MgY2CoC in P4/mmm, Pd_Co defect, 25% Pd-doped | r2SCAN | lattice parameter along the a axis 5.073 angstrom | cell length c 3.742 angstrom | average distance from the dopant site to its 2 nearest neighbors 1.984 angstrom | volumetric strain based on volume per atom 2.164 %